Calculated properties

- Lu2CCl2 (space group R-3m): HSE clamped-ion dielectric permittivity ε(∞) 5.79, optical index n 2.41, optical anisotropy Δn 0.619, reflectance R (hν < Eg) 0.170, αel 14.7 Å³ per formula unit
- hexagonal NaHg2O2I (space group P6222): HSE clamped-ion dielectric permittivity ε(∞) 4.56, optical index n 2.14, optical anisotropy Δn 0.201, reflectance R (hν < Eg) 0.131, αel 16.9 Å³ per formula unit
- monoclinic CaLaFeTiO6 (space group Pc): r2SCAN+U averaged Ca self-IFC 105 N/m, averaged La self-IFC 187 N/m, averaged Fe self-IFC 241 N/m, averaged Ti self-IFC 328 N/m, averaged O self-IFC 171 N/m
- tetragonal Yb4As2O (space group I4/mmm): r2SCAN + spin-orbit coupling (remark: The undoped crystal's own electrons and holes change the coefficient by 10 μV/K or more up to 10²¹ per cm³ at 300 K, up to 10²¹ at 600 K and up to 10²¹ at 900 K, and the second set's often at heavier doping and lower temperature too. Those values, of which some even have their sign reversed, hang on the overlap, and on giving electrons and holes the same relaxation time. r2SCAN can close a real gap; The holes are so heavy that they may hop rather than move in bands, which the calculation assumes) 300 K intrinsic carrier concentration 3.4e+20 per cm³, 600 K intrinsic carrier concentration 1.1e+21 per cm³, 900 K intrinsic carrier concentration 2e+21 per cm³
- orthorhombic NaAl(CO3)(OH)2 (space group Imma), holes: r2SCAN + spin-orbit coupling (remark: The holes are so heavy that they may hop rather than move in bands, which the calculation assumes) peak thermoelectric power factor per relaxation time at room temperature 10 ×10¹⁰ W/(m K² s), peak thermoelectric power factor per relaxation time at 600 K 11 ×10¹⁰ W/(m K² s), peak thermoelectric power factor per relaxation time at 900 K 9.0 ×10¹⁰ W/(m K² s)
- tetragonal Ba8Zr3Sb4O24 (space group I4/mmm): r²SCAN first moment of the normalized barium partial phonon density of states 106 cm-1, first moment of the normalized zirconium partial phonon density of states 233 cm-1, first moment of the normalized antimony partial phonon density of states 240 cm-1, first moment of the normalized oxygen partial phonon density of states 393 cm-1
- Ca5MgS6 (space group C2/m), at 300 K: r²SCAN phonon frequency at 50% of cumulative κ_lat (grain size 100 nm) 107 cm-1, phonon frequency at 90% of cumulative κ_lat (grain size 100 nm) 231 cm-1
- BiP3O9 (space group P21/c): r²SCAN first moment of the normalized bismuth partial phonon density of states 99 cm-1, first moment of the normalized phosphorus partial phonon density of states 640 cm-1, first moment of the normalized oxygen partial phonon density of states 515 cm-1
- orthorhombic Li3NbO4 (lithium niobium oxide) (space group Pmn21), electrons: HSE06 + spin-orbit coupling (remark: The electrons are so heavy that they may hop rather than move in bands, which the calculation assumes) S at carrier concentration 1e+18 cm⁻³ and T = 900 K -851 μV K⁻¹, S at carrier concentration 1e+19 cm⁻³ and T = 900 K -652 μV K⁻¹, S at carrier concentration 1e+20 cm⁻³ and T = 900 K -454 μV K⁻¹, S at carrier concentration 1e+21 cm⁻³ and T = 900 K -257 μV K⁻¹
- monoclinic In3AsS3 (space group Cm): r2SCAN+rVV10 (remark: without LO-TO splitting) top zone-centre optical mode 344 cm-1
- orthorhombic intermetallic IrCuAl2 (space group Cmme): r²SCAN (remark: without LO-TO splitting) top zone-centre optical mode 514 cm-1
- tetragonal intermetallic SrPd2Bi2 (space group P4/nmm): r2SCAN+rVV10 (remark: has imaginary modes; without LO-TO splitting) top zone-centre optical mode 162 cm-1